BaAu2SnO2Se2 in C2 was studied in r²SCAN, where its atomic volume equals 26.3 Å^3/atom.